With DFT-r2SCAN, we obtain for CrRhIr (No. 107) a largest spin moment within a sphere of 2.54 μB.

Calculations on ScMg2Cu (No. 63) with DFT-r2SCAN yield a states at the Fermi level of 0.66 per eV per atom.

Calculations on BaAuH2 (P21/c) with DFT-r2SCAN yield a distance to the next valence band of 0.51 eV.

Calculations on CoIr2 (No. 8) with DFT-r2SCAN yield a mean Bader basin volume (Co) of 10.0 Å³ and a mean Bader basin volume (Ir) of 15.1 Å³.

Calculations on Ba4RhPd (P21/c) with DFT-r2SCAN yield a magnetisation of 0.027 T and a spin polarisation at Fermi level of -57 %.

Calculations on Y4HfPd15 (P4/mmm) with DFT-r2SCAN yield a mean Bader charge (Y) of 1.73 e, a mean Bader charge (Hf) of 1.85 e and a mean Bader charge (Pd) of -0.58 e.

With DFT-r2SCAN, we obtain for CrFe4Co10Ge5 (No. 166) a mean Bader charge (Cr) of 0.76 e, a mean Bader charge (Fe) of 0.45 e, a mean Bader charge (Co) of -0.19 e and a mean Bader charge (Ge) of -0.13 e.

With DFT-HSE06, we obtain for Y6Pt2Te3Se (No. 12) a calculated band gap with spin-orbit coupling of 0.00 eV.

Calculations on BaCaGaGeN (No. 11) with DFT-r2SCAN yield a quadrupole coupling size (N) of 1.08 MHz and a highest NQR line (N) of 1.01 MHz.

With DFT-r2SCAN, we obtain for Hf4GaPN2 (P-6m2) a formation energy of -1.37 eV per atom.

With DFT-r2SCAN, we obtain for YPdPtAl (P63mc) an interband ε2 (0.5 eV) of 107, an interband ε2 (0.75 eV) of 50, an interband ε2 (1 eV) of 28, an interband ε2 (1.25 eV) of 22, an interband ε2 (1.5 eV) of 15 and an interband ε2 (2 eV) of 9.0.

With DFT-r2SCAN, we obtain for NbPd6In (P4/mmm) a unscreened plasma energy of free electrons of 2.39 eV, a sunlight absorbed by an opaque piece of 37 %, a daylight through a 10 nm film of 10 % and a mean interband ε2 from 800 to 2500 nm of 43.

With r2SCAN+U+rVV10, we obtain for iron(II) bromide (No. 12) an electron mass (along b) of 0.75 m_e and an electron mass (along a) of 6.2 m_e.

Calculations on V2Si (No. 62) with DFT-r2SCAN yield a mean Bader basin volume (V) of 11.0 Å³ and a mean Bader basin volume (Si) of 16.8 Å³.

With DFT-r2SCAN, we obtain for LaYNi4 (No. 216) an electrons per atom (filled shells, Ni 3d) of 8.8 and a band centre from the Fermi level (filled shells, Ni 3d) of -1.88 eV.

With DFT-r2SCAN, we obtain for Ca2Ni7GaP3 (No. 119) a resistivity times mean free path along worst axis of 160 ×10⁻¹⁶ Ω m².